Computed values

## methylated amorphous SiO2 (a model of SiOCH), with 2.8 Si-CH3 and 1.4 OH per nm², carrying the product of O-H* + MoCp2H2 → O-MoH2(C5H5)* + CpH, reaction MoH2(C5H5)* + H2 → MoH3(C5H5)* + H* (with that H on an atom that held the fragment), surface cell area 1.45 nm²
ωB97M-V//r²SCAN+rVV10 with a CCSD(T) cluster correction results
remark: not checked against measurements; one patch of a glass that a learned potential made; the slab may have a lower form
ΔETS (vs. separated reactants): 1.25 eV
reaction energy with the products still adsorbed, referenced to the separated reactants: 1.05 eV

## bare iridium(111), reaction [C4H9S]* + MoO2Cl2 → Cl* + [C4H9S]MoO2Cl at a full inhibitor layer of butanethiol (bound by BuSH → C4H9S* + ½ H2; 5.7 per nm²), less one molecule per cell,, surface cell area 1.59 nm²
rev-vdW-DF2//r²SCAN+rVV10 results
remark: not checked against measurements; from a constrained structure, not a true saddle; the products lie above the transition state; the top may be a constrained point on the way into the layer
ΔETS (vs. separated reactants): -0.27 eV

## amorphous Al2O3 with a surface F density of 7.2 nm⁻², reaction Ru(tmm)(CO)3 → Ru(tmm)(CO)2* + CO (Ru(tmm)(CO)3 = tricarbonyl(trimethylenemethane)ruthenium) at a full inhibitor layer of (dimethylamino)trimethylsilane (bound by SiMe3(NMe2) → SiMe3(NMe2)*; 0.9 per nm²), surface cell area 1.11 nm²
ωB97M-V//r²SCAN+rVV10 results
remark: not checked against measurements; one patch of a glass that a learned potential made; the slab has a lower form
ΔETS (vs. separated reactants): 0.72 eV
reaction barrier from the adsorbed state: 1.66 eV
ΔETS, inhibited minus uninhibited surface, each at its best site: 0.22 eV
reaction energy with the products still adsorbed, referenced to the separated reactants: 0.54 eV
net reaction energy with reactants and products at infinite separation: 0.76 eV

## amorphous HfO2 with 6.7 OH per 100 Å² of surface, reaction O-H* + HfCl4 → O-HfCl3* + HCl at a full inhibitor layer of benzoic acid (bound by PhCOOH + OH* → C7H5O2* + H2O; 5.0 per nm²), less one molecule per cell,, surface cell area 1.19 nm²
HSE06-D3(BJ)//r²SCAN+rVV10 results
remark: not checked against measurements; a higher saddle may lie on the way; a surface atom is drawn up, over an unknown barrier; an unconfirmed saddle; one patch of a glass that a learned potential made; the inhibitors move aside, over an unknown barrier
ΔETS (vs. separated reactants): 0.20 eV
reaction barrier from the adsorbed state: 0.86 eV
ΔETS, inhibited minus uninhibited surface, each at its best site: 1.96 eV

## bare copper(111), reaction [C3H7O]* + HfCp(NMe2)3 → NMe2* + [C3H7O]Hf(C5H5)(NMe2)2 (HfCp(NMe2)3 = (cyclopentadienyl)tris(dimethylamido)hafnium) at a full inhibitor layer of isopropanol (bound by iPrOH → C3H7O* + ½ H2; 3.4 per nm²), less one molecule per cell,, surface cell area 1.48 nm²
r²SCAN+rVV10 results
remark: not checked against measurements; a lower path may exist
ΔETS (vs. separated reactants): 0.52 eV
reaction barrier from the adsorbed state: 1.62 eV

## amorphous TiO2 with 4.1 OH per nm², reaction O-H* + TiCl4 → O-TiCl3* + HCl at a full inhibitor layer of (dimethylamino)trimethylsilane (bound by SiMe3(NMe2) + H* → SiC3H9* + C2H7N; 3.4 per nm²), less one molecule per cell,, 1.46 nm² cell
rev-vdW-DF2//r²SCAN+rVV10 results
remark: not checked against measurements; one patch of a glass that a learned potential made
ΔETS (vs. separated reactants): -0.02 eV
reaction barrier from the adsorbed state: 0.66 eV
ΔETS, inhibited minus uninhibited surface, each at its best site: 0.79 eV
reaction energy with the products still adsorbed, referenced to the separated reactants: -0.60 eV
net reaction energy with reactants and products at infinite separation: -0.31 eV

## clean (100) surface of TiN, reaction Ru(acac)2(CO)2 → Ru(acac)(CO)2* + acac* (Ru(acac)2(CO)2 = bis(acetylacetonato)dicarbonylruthenium), surface cell area 1.78 nm²
r²SCAN+rVV10 results
remark: this method missed its lab check on barriers; from a constrained structure, not a true saddle
ΔETS (vs. separated reactants): 0.17 eV

## disordered RuO2 layer on Ru(0001), with 3.8 OH per nm² (a model of ruthenium's native oxide), reaction O-H* + Ti(NMe2)4 → O-Ti(NMe2)3* + HNMe2 (Ti(NMe2)4 = tetrakis(dimethylamido)titanium), 1.57 nm² cell
rev-vdW-DF2//r²SCAN+rVV10 results
remark: r2SCAN+rVV10 missed its lab check on barriers; a structure isn't fully relaxed; its electronic state is in doubt; one patch of a glass that a learned potential made
ΔETS (vs. separated reactants): -2.20 eV